formula  space group  method  result
nickel molybdenum selenide (NiMo3Se8)  R-3  MACE-MPA-0 (machine-learned potential)  isotropic shear modulus μ (Hill approximation) 44.93 GPa; Young's modulus E in the Hill approximation 116.8 GPa; elastic stiffness constant C11 155.7 GPa; elastic stiffness constant C12 67.66 GPa; elastic stiffness constant C13 67.56 GPa; elastic stiffness constant C33 155.4 GPa
InB2N2P  P3m1  r2SCAN+D3(BJ)  density of states within about 0.4 eV of the Fermi energy 0.189 states/eV per atom